GaP(100)/CaZnF4(001) stack; r2SCAN+rVV10 with HSE06 band edges; band offset VBM(GaP) − VBM(CaZnF4): 6.50 eV; band offset CBM(GaP) − CBM(CaZnF4): 0.885 eV
NiSb(10-10)/CaWO4(001) interface; r2SCAN+rVV10 (remark: this method failed a lab check: work of separation); work per unit area to separate the interface into two free surfaces: 0.286 J/m^2
Fm-3m Pt(100) on P4/mmm FePd(001), fit 2; r2SCAN+rVV10; work per unit area to separate the interface into two free surfaces: 6.44 J/m^2; minimum atom–atom distance between film and substrate: 2.63 Å; V_CPD: 1.42 eV
Ar(100)/BaHI(001) stack; r2SCAN+rVV10 with HSE06 band edges; band offset VBM(Ar) − VBM(BaHI): -4.86 eV; band offset CBM(Ar) − CBM(BaHI): 2.05 eV
junction between β-Ga1.75In0.25O3 and β-Ga0.75Al1.25O3, pseudomorphic on β-Ga2O3(010); a dielectric-dependent hybrid + SOC; band offset CBM(β-Ga0.75Al1.25O3) − CBM(β-Ga1.75In0.25O3): 1.49 eV; calculated band gap Eg of β-Ga1.75In0.25O3: 4.85 eV; calculated band gap Eg of β-Ga0.75Al1.25O3: 6.37 eV
RaNdFe2O5 in P4/mmm, #123, U: 5, valence: 3; r2SCAN+U, with Nd³⁺ and U = 5 eV; highest filled 4f level in r2SCAN+U: -4.5 eV; position of the lowest unoccupied 4f level (r2SCAN+U): 2.5 eV
Sb on In2AsP(110); r2SCAN with HSE06 band edges (remark: this method failed a lab check: a barrier's change between two contacts on one III–V crystal; this method failed a lab check: a barrier's change between two nitrides or other such compounds on Si or Ge); n-type barrier height: 0.0665 eV; p-type barrier height: 0.684 eV
monolayer MoS2 stacked on monolayer HfSe2; r2SCAN+rVV10; interlayer binding energy: 15.7 meV/Å^2; interlayer separation: 3.36 Å; dipole-induced potential step at the interface: -0.00237 eV
Fe(100)/B6P(10-11) interface; r2SCAN+rVV10; minimum atom–atom distance between film and substrate: 2.10 Å; interfacial dipole shift: -1.10 eV
Fm-3m Au(111) on P6/mmm YSi2(10-11); r2SCAN+rVV10; work per unit area to separate the interface into two free surfaces: 2.10 J/m^2; minimum atom–atom distance between film and substrate: 2.40 Å; V_CPD: 1.22 eV
SrO(100)/BaO(100) interface, coincidence cell 2; r2SCAN+rVV10; work per unit area to separate the interface into two free surfaces: 0.352 J/m^2; minimum atom–atom distance between film and substrate: 2.97 Å; interfacial dipole shift: -0.103 eV
Pt3In2 in P63/mmc, #194; r²SCAN; energy liberated by reaction with solid Al: 1.89 eV per Al atom; first-step mass gain due to Al uptake: 1.7 %
junction between Ge and In0.25Al0.3125Ga0.4375As, pseudomorphic on GaAs(110); HSE06 + SOC (remark: this method failed a lab check: barrier for electrons); band offset CBM(In0.25Al0.3125Ga0.4375As) − CBM(Ge): 0.116 eV
ZnTe(110) with a Cr(110) overlayer; r2SCAN+rVV10 with HSE06 band edges (remark: this method failed a lab check: a barrier's change between two metals on one substrate); n-type barrier height: 0.765 eV; p-type barrier height: 1.27 eV
P-3m1 MgBr2(0001) on Fm-3m Na2S(111); r2SCAN+rVV10; work per unit area to separate the interface into two free surfaces: 0.165 J/m^2; minimum atom–atom distance between film and substrate: 3.05 Å; interfacial dipole shift: -0.153 eV
TbAs(100)/CaS(100) interface, coincidence cell 2; r2SCAN+rVV10 (remark: this method failed a lab check: work of separation); work per unit area to separate the interface into two free surfaces: 0.459 J/m^2
TaReOsAl in F-43m, #216; r²SCAN; enthalpy of formation: -0.45 eV/atom
Ti4GaC3 MAX phase, partner: Ru(0001); r2SCAN+rVV10; Wad on Ru(0001) (r²SCAN+rVV10): 5.50 J/m^2; wetting ratio with the ruthenium (0001) surface calculated using r2SCAN with the rVV10 van der Waals correction: 0.85
monolayer W0.25Mo0.75Se2 stacked on monolayer MoTe2; HSE06 with r2SCAN's spin-orbit shift; calculated band gap Eg of MoTe2: 1.37 eV; calculated band gap Eg of W0.25Mo0.75Se2: 1.78 eV
AgCl(110)/tetragonal PbTiO3(100) stack; r2SCAN+rVV10 with HSE06 band edges; band offset VBM(AgCl) − VBM(PbTiO3): -0.0299 eV; band offset CBM(AgCl) − CBM(PbTiO3): -0.528 eV
Pm-3m RuAl(111) on Fm-3m KI(100), fit 2; r2SCAN+rVV10 with HSE06 band edges (remark: this method failed a lab check: a barrier's change between two metals on one substrate); n-type barrier height: 1.29 eV; p-type barrier height: 3.42 eV
Ti2AlC(0001)/cubic C(111) interface, coincidence cell 3; r2SCAN+rVV10; minimum atom–atom distance between film and substrate: 2.08 Å
P63mc PbI2(0001) [4H polytype] on P-421m BaTe3(100), fit 2; r2SCAN+rVV10; work per unit area to separate the interface into two free surfaces: 0.187 J/m^2; minimum atom–atom distance between film and substrate: 3.74 Å; interfacial dipole shift: -0.141 eV
TaRe3B2 in Fmm2, #42; r²SCAN; net magnetic moment μ: 0.00 μB per atom
As2O5(110)/B(10-11) stack; r2SCAN+rVV10 with HSE06 band edges; band offset VBM(As2O5) − VBM(B): -2.46 eV; band offset CBM(As2O5) − CBM(B): -0.725 eV
Be2C(111)/SiC(111)B [F-43m] stack; r2SCAN+rVV10 with HSE06 band edges; band offset VBM(Be2C) − VBM(SiC): 2.05 eV; band offset CBM(Be2C) − CBM(SiC): 1.74 eV
In0.375Ga0.625Sb/AlAs0.3125Sb0.6875 on In0.125Al0.875Sb(001); HSE06 + SOC; band offset CBM(AlAs0.3125Sb0.6875) − CBM(In0.375Ga0.625Sb): 0.413 eV; band offset VBM(In0.375Ga0.625Sb) − VBM(AlAs0.3125Sb0.6875): 0.495 eV; calculated band gap Eg of In0.375Ga0.625Sb: 0.283 eV; calculated band gap Eg of AlAs0.3125Sb0.6875: 1.19 eV
GaGeTe(0001)/Ag3AsSe3(11-20) interface; r2SCAN+rVV10; work per unit area to separate the interface into two free surfaces: 0.275 J/m^2; minimum atom–atom distance between film and substrate: 2.84 Å; interfacial dipole shift: -0.776 eV
TmIn3(111)/SrZn2P2(0001) interface; r2SCAN+rVV10; minimum atom–atom distance between film and substrate: 2.78 Å; interfacial dipole shift: -0.124 eV
YHfZr7Al3 in Amm2, #38; r²SCAN; r²SCAN work of adhesion Wad with MgO(001): 1.72 J/m^2
KBr(110)/Sc2S3(001) interface; r2SCAN+rVV10; work per unit area to separate the interface into two free surfaces: 0.503 J/m^2; minimum atom–atom distance between film and substrate: 2.78 Å; interfacial dipole shift: -1.57 eV
film of Hf(0001) on Hf-terminated SrHfO3(101) (orthorhombic perovskite structure); r2SCAN+rVV10 (remark: this method failed a lab check: a work of adhesion's change between two substrates); reversible work per unit area to separate the interface into two free surfaces: 2.03 J/m^2; work of adhesion Wad (at most 2γ_metal): 2.03 J/m^2; wetting angle θ: 93.5 deg